FeIr₃ (P6₃/mmc) / r2SCAN (remark: not the ground state) / density: 19.06 g/cm^3 / average nearest-neighbor distance ⟨dNN⟩: 2.663 angstrom / lattice parameter along the a axis: 5.415 angstrom / lattice parameter c: 4.339 angstrom / average bond length from Fe to its 12 closest atoms: 2.685 angstrom [experiment: FeIr3 (chengdeite, Pm-3m): density = 19.3 g/cm³ (X-ray density)]
ordered In₀.₂₅Ga₀.₇₅N (Pmm2), 8 GPa / r2SCAN / maximum distance from Ga to its first-shell neighbors: 1.956 angstrom / ΔV/V0: -4.023 %
KAlS2 (Ama2) / PBEsol / average electron effective mass: 0.37 m_0
CaHOF (Pmn2₁) / PBEsol / mean atomic volume: 12 Å³ per atom
PbCd₃SeS₃ (Cm) / SevenNet-0+D3(BJ) (machine-learned potential) / polycrystalline shear modulus in the Voigt-Reuss-Hill approximation: 7.95 GPa / aggregate Young's modulus Y (VRH): 22.57 GPa / highest phonon frequency at q = 0 for the cell used in the calculation: 259.6 1/cm / ΔE_mix vs. I4̄2m PbCd₃Se₄ and I4̄2m PbCd₃S₄: -1.083 meV/atom / νH: 0.419 / longitudinal sound speed in the polycrystalline material: 3.278 km/s
ordered Mg₀.₅Zn₀.₅S (P3m1), +1% strain applied along the [11̄00] axis / vdW-DF-cx / mean atomic volume: 22 Å³ per atom
Mg4Te3S (P-43m) / vdW-DF3-opt2 / polycrystalline shear modulus in the Voigt-Reuss-Hill approximation: 13.60 GPa / aggregate Young's modulus Y (VRH): 36.66 GPa / highest phonon frequency at q = 0 for the cell used in the calculation: 295.6 1/cm / ΔE_mix vs. F4̄3m MgTe and F4̄3m MgS: 32.23 meV/atom / νH: 0.347 / longitudinal sound speed in the polycrystalline material: 4.094 km/s
MgBeSi₂As₄ (I4̄) / rSCAN (remark: doubtful: it includes the strain energy of another functional's geometry) / enthalpy of formation: -0.3 eV/atom
CuInSiSe₄ (I4̄) / HSE06 / calculated band gap: 2.1 eV
Ta₂NbAsP₂ (Amm2) / PBEsol / near-Fermi-level density of states (DOS, window half-width ≈ 0.2 eV): 0.172 states/eV per atom
ZnAl₂Se₄ (P4̄2m), +0.75% strain applied along the [110] axis / HSE06 (remark: doubtful: the differences between the cells may be largely numerical noise or rounding) / energy difference ΔE with respect to the unstrained lattice: 0.420 meV/atom
Sr2Mg2Pt2Si3Ge (C2) / PBEsol / polycrystalline shear modulus in the Voigt-Reuss-Hill approximation: 53.00 GPa / aggregate Young's modulus Y (VRH): 131.9 GPa / νH: 0.245 / longitudinal sound speed in the polycrystalline material: 4.854 km/s / transverse sound velocity vt of the polycrystalline aggregate: 2.822 km/s / Debye temperature ΘD from the average sound velocity: 347.9 K